DFT results

Ag5Cu (Amm2), (010) slab, 8.4 Å thin film
functional: HSE12
electron work function: 4.04 eV

TiRu2Ge (Fm-3m), (110) surface, 6.4 Å film
functional: TASK
electron work function: 3.92 eV

cobalt arsenide sulfide (CoAsS) (Pmn21), (010) slab, 9.1 Å thin film
functional: DFT-HSE06
electron work function: 4.66 eV

TiFe2Rh (F-43m), (110) slab, 6.2 Å thin film
functional: DFT-PBEsol
remark: doubtful
electron work function: 4.66 eV

CrMnAl2, thin (110)-oriented layer, t ≈ 10 Å, outermost Al atoms replaced with Ga
functional: DFT-PBEsol
remark: doubtful
electron work function: 4.58 eV

BaSr2Pd2 (Cmc21), (100) slab, 6.7 Å thin film
functional: DFT-HSE06
electron work function: 2.47 eV

lanthanum diarsenide (LaAs2) (P21/c), (010) slab, 13.7 Å thin film
functional: DFT-r2SCAN
remark: doubtful
electron work function: 3.38 eV

Ta2Rh3 (Fdd2), (010) surface, 13.1 Å film
functional: DFT-PBEsol
electron work function: 4.58 eV

TiVN (P3m1), (11-20) slab, 7.2 Å thin film
functional: DFT-HSE06
remark: doubtful: this k-mesh is coarse for a metal
electron work function: 3.12 eV

Cu3In (I4/mmm), (100) slab, 5.7 Å thin film
functional: r2SCAN+SOC
electron work function: 4.37 eV

Ni8Sb (I4/mmm), (110) surface, 10.6 Å film
functional: DFT-PBEsol
electron work function: 4.99 eV

TiTa (P4/nmm), (100) slab, 8.2 Å thin film
functional: DFT-r2SCAN
electron work function: 3.50 eV

ScAuZnAl, thin (110)-oriented layer, t ≈ 9 Å, outermost Zn atoms replaced with Li
functional: DFT-PBEsol
electron work function: 3.28 eV

ScAuAgGa (F-43m), (110) slab, 6.9 Å thin film
functional: DFT-r2SCAN
remark: doubtful: the cells may differ in a second way, such as a distortion that only some of them made, so their differences needn't come from the stated change
electron work function: 4.15 eV

eta-Ti3N2, (11-20) slab, 8.9 Å thin film
functional: DFT-PBEsol
electron work function: 3.14 eV

BaZnAl3 (I-4m2), (100) slab, 6.7 Å thin film
functional: DFT-PBEsol
electron work function: 3.47 eV

BaMgAu (P-62m), (10-10) slab, 21.0 Å thin film
functional: DFT-r2SCAN
electron work function: 2.18 eV

Ca6Pd5Ag, thin (010)-oriented layer, thickness ≈ 15 Å, indexed as {110} in the underlying cubic cell
functional: DFT-HSE06
electron work function: 2.82 eV

Sr2LaAg6 (P6/mmm), (10-10) slab, 21.3 Å thin film
functional: DFT-PBEsol
electron work function: 3.28 eV

W4Mo3 (R3m), (11-20) surface, 4.4 Å film
functional: DFT-HSE06
electron work function: 4.57 eV

Hf3Si, thin (100)-oriented layer, t ≈ 11 Å, outermost Hf atoms replaced with Mn
functional: DFT-PBEsol
electron work function: 4.01 eV

YSc2Pd4In (R-3m), (10-10) slab, 5.4 Å thin film
functional: DFT-PBEsol
electron work function: 3.52 eV

HfTiMoPd (P4mm), (110) surface, 9.1 Å film
functional: mBEEF
electron work function: 4.23 eV

TiV5 (C2/m), (110) slab, 3.6 Å thin film
functional: DFT-HSE06
electron work function: 3.97 eV

HfSe (I41md), (100) surface, 5.3 Å film
functional: r2SCAN+rVV10
electron work function: 4.23 eV

SrAuAg (Pnma), (110) surface, 4.0 Å film
functional: DFT-PBEsol
electron work function: 3.02 eV

TaZn8 (I4/mmm), (100) surface, 4.1 Å film
functional: r2SCAN+SOC
electron work function: 4.32 eV

MgLaAgIn (F-43m), (110) slab, 7.7 Å thin film
functional: DFT-r2SCAN
electron work function: 3.50 eV

Sc2Rh4ZnSn (R-3m), (10-10) slab, 3.8 Å thin film
functional: DFT-r2SCAN
electron work function: 3.89 eV

AuCu4 (I4/m), (110) slab, 12.4 Å thin film
functional: DFT-PBEsol
electron work function: 4.43 eV

Zr6Ga2Al, thin (10-10)-oriented layer, thickness t ≈ 13 Å (ordered-cell indices), In substitution at the outermost Ga sites
functional: DFT-r2SCAN
electron work function: 3.94 eV

HfZrNbS6 (P312), sheet, 4 layers
functional: r2SCAN+D3(BJ)
electron work function: 5.47 eV